Calculated properties

formula	case	theory	remark	result
N2O on clean monoclinic HfO2(-111)	molecular adsorption, coverage 0.76 nm⁻²	r2SCAN+rVV10	-	surface deformation energy 0.04 eV; E_def(adsorbate) 0.01 eV; interaction energy between the deformed adsorbate and the deformed surface -0.62 eV; nonlocal dispersion component of E_ads -0.17 eV; ΔZPVE upon adsorption 0.03 eV; largest harmonic wavenumber of the adsorbed species 2369 cm^-1
the reaction RhCl(PF3)2* → RhCl(PF3)* + PF3* on Rh(111) precovered with 5.1 C2H5 per nm²	1.57 nm² cell	harmonic transition-state theory on optB88-vdW//rev-vdW-DF2	the same calculation in rev-vdW-DF2 missed its lab check on clean surfaces' barriers; may be too fast, as any rise to the separated fragments isn't counted	log10(k_1/s⁻¹), forward step, T = 200 °C 10.1; log10(k_1/s⁻¹), forward step, T = 300 °C 10.5; log10(k_1/s⁻¹), forward step, T = 400 °C 10.8; log10 of the reactive sticking coefficient at 300 °C, neglecting site blocking by the layer 0.0
the reaction CCHCHCHCC* + O* → CCCHCHCC* + OH* on Mo(321)	-	rev-vdW-DF2	-	length of the breaking C-H bond in the transition state 1.60 Å; hydrogen-oxygen distance in the activated complex (bond being formed) 1.14 Å; imaginary frequency of the transition state (magnitude, rigid slab) 1029 cm^-1; net Bader charge of the adsorbate at the transition state -3.52 e; E_ZPE(TS) − E_ZPE(IS) -0.15 eV
aqueous Si–N cleavage of the Si(NH2)3-NH2 cluster model of SiN_x with water as the reactant and HF as the promoter	extra explicit waters: 3, etchant: 1 M, mechanism: associative	PBE0-D3(BJ)/SMD//B3LYP-D4	this method missed its lab check	Gibbs free energy of the fourth intermediate (adduct) relative to the separated reactants at 25 °C -15.8 kJ mol⁻¹; ΔG(separated reactants → TS3) at 25 °C with 2 H transfers in TS3 -12.7 kJ mol⁻¹; ΔG(INT5, adduct) at 25 °C relative to separated reactants -70.2 kJ mol⁻¹; G(TS4) − G(separated reactants) for Si-N cleavage at 25 °C -29.4 kJ mol⁻¹; Gibbs free energy of the product complex relative to the separated reactants at 25 °C -108.4 kJ mol⁻¹